At the r2SCAN meta-GGA level, V3TaNb2C6 in P-1 shows an a of 3.068 Å, a b lattice parameter of 5.261 Å and a lattice parameter c of 8.086 Å.

According to PBEsol+SOC, NpFe2Ge2 in I4/mmm (remark: doubtful: the run may have ended in a false, metastable or unconverged electronic or spin state) has a net spin moment of 0.01 μ_B/atom.

According to r2SCAN meta-GGA, the Si_C defect (next to 3 Ta and 3 V) in TiTa2VC3 in R3m (on 1 of 12 sublattice sites) (remark: doubtful: the average over energy may be far from the value at the Fermi level itself, and can even change the other way) has a N(E) within ~0.4 eV of E_F of 0.519 states/eV per atom.

At the DD-r2SCANH level, Ni substituting for Cr in Ca2CrTaO6 in C2/m (1 in 4) (remark: not the ground state) shows a computed widest DOS gap near the Fermi level E_F of 3.020 eV, a computed E_LUMO − E_HOMO of 0.214 eV, a total magnetic moment per cell of 10 Bohr magnetons and a highest spin magnetic moment among all atomic sites of 2.529 Bohr magnetons.

According to r2SCAN meta-GGA, a neutral Nb vacancy in Hf4NbN4 in I4/m (36-atom cell) has a N(E) within ~0.4 eV of E_F of 0.285 states/eV per atom.

According to r2SCAN meta-GGA, a (100)-oriented surface of Pd8Au in I4/mmm (film 4.1 angstroms in thickness) has a N(E) within ~0.2 eV of E_F of 2.367 states/eV per atom.

According to PET-OMat-S (machine-learned potential), a (010)-oriented surface of MgBe2S3 in Cc (film 10.9 angstroms in thickness) has a surface energy γ of 0.54 J/m².

According to DFT (PBEsol), the (110) surface of Ti2Mo2Ru in I4/mmm (8.7 Å film) has a N(E) within ~0.2 eV of E_F of 0.745 states/eV per atom.

According to HSE12s, the (010) surface of YC in C2/m (3.5 Å film) has a N(E) within ~0.2 eV of E_F of 0.731 states/eV per atom.

At the r2SCAN-L level, a sheet of W2S3Te in Cm (2 layers) (remark: doubtful) shows a VBM depth below vacuum of 5.76 eV.

At the PET-MAD-S 1.6 (machine-learned potential) level, a (10-11)-oriented surface of YAgSSe in R-3m (film 11.2 angstroms in thickness) shows a surface energy γ of 0.82 J/m².

According to r2SCAN meta-GGA, Mg2ScPd2 in P-3m1 has an a of 4.512 Å, a lattice parameter c of 5.521 Å, a density of 5.227 g/cm³, an average nearest-neighbor distance ⟨d_NN⟩ of 2.731 Å and a shortest interatomic distance d_min of 2.726 Å.

At the DFT-LDA level, a (100)-oriented surface of Ta2PtPd4 in C2/m (film 8.9 angstroms in thickness) shows an E_vac − E_F of 4.56 eV.

According to r2SCAN meta-GGA, the V_In^0 defect (next to 5 Ag and 6 In) in NiAg3In6 in P3m1 (supercell size: 30 atoms) has a N(E) within ~0.4 eV of E_F of 0.322 states/eV per atom.

According to BEEF-vdW, a (110)-oriented surface of MgY2Te4 in C2/m (film 12.2 angstroms in thickness) has an electron affinity (EA) of 4.05 eV.

At the SevenNet-l3i5 (machine-learned potential) level, Ba2LaRuS2O4 in I4/mmm (remark: not the ground state) shows a formation energy from the elements of -1.88 eV per atom.

At the r2SCAN meta-GGA level, P substituting for Se in InAlSe2 in I4/mcm (1 in 16) shows a ΔE_sub of 1.73 eV.

At the HSE12s level, a (110)-oriented surface of Rb2MgCdF6 in Fm-3m (film 11.9 angstroms in thickness) shows an electron affinity (EA) of 3.37 eV.

According to BLYP, TiMnRhGe in F-43m (remark: doubtful: it includes the strain energy of another functional's geometry) has a formation energy from the elements of -0.34 eV per atom.

At the SOGGA level, P substituting for Se in W2SeTe3 in P-3m1 (1 in 8) (remark: doubtful: it includes the strain energy of another functional's geometry) shows a ΔE_sub of 1.14 eV.

According to r2SCAN meta-GGA, Mo2CoNiSi2 in R3m has a N(E) within ~0.4 eV of E_F of 0.992 states/eV per atom.

At the DFT (PBEsol) level, a (11-20)-oriented surface of Co3Ag2Cu2 in R3m (film 6.5 angstroms in thickness) shows a net spin moment of 0.73 μ_B/atom.

According to PET-MAD-S 1.6 (machine-learned potential), a (110)-oriented surface of Sr3Cu2In4 in C2/m (film 17.2 angstroms in thickness) (remark: doubtful: the cells may differ in a second way, such as a distortion that only some of them made, so their differences needn't come from the stated change) has a surface energy γ of 0.64 J/m².

According to MACE-MPA-0 (machine-learned potential), As substituting for Se (next to 2 Ti and 1 Zr) in a sheet of HfZrTi2Se8 (1 in 32) has a ΔE_sub of 1.64 eV.

At the DFT-LDA level, Au2SnBi2 in P-1 shows a N(E) within ~0.4 eV of E_F of 0.414 states/eV per atom.

At the r2SCAN meta-GGA level, a (001)-oriented surface of Ti3CN2 in Cmcm (film 8.5 angstroms in thickness) shows a N(E) within ~0.2 eV of E_F of 0.311 states/eV per atom.

At the DFT-LDA level, the (100) surface of HgZn4Te5 in Imm2 (4.3 Å film) (remark: doubtful: it includes the strain energy of another functional's geometry) shows a surface energy γ of 0.41 J/m².

According to DFT (PBEsol), V3Mn in Fm-3m has a formation energy from the elements of -0.17 eV per atom.

At the PBEsol+DMFT level, a (001)-oriented surface of ZrFe4Si2 in P4_2/mnm (film 3.7 angstroms in thickness) shows a largest long-lived d-shell local moment in the paramagnetic state of 2.117 Bohr magnetons and a max. d-shell μ_inst of 2.534 Bohr magnetons.

At the DFT (PBEsol) level, the Zn_Fe defect (11-fold site) in MgFe6P4 in P-6m2 (16.7% Zn substitution) shows a N(E) within ~0.4 eV of E_F of 0.758 states/eV per atom, a spin polarisation near the Fermi level of -20.53 %, a total magnetic moment per cell of 1.497 Bohr magnetons and a highest spin magnetic moment among all atomic sites of 0.522 Bohr magnetons.

At the HSE06 hybrid DFT level, K2AgCuF6 in I4/mmm shows a N(E) within ~0.4 eV of E_F of 0.242 states/eV per atom.

At the r2SCAN meta-GGA level, HfNi3 in Pmmn shows an average volume per atom of 12.7 Å3/atom.